Calculated properties

r2SCAN meta-GGA run on rhombohedral ZrTiNO in No. 160, point defect Nb_Ti, x_Nb = 14.3% finished: electronic density of states near the Fermi level (within about 0.4 eV) = 0.374 states/eV per atom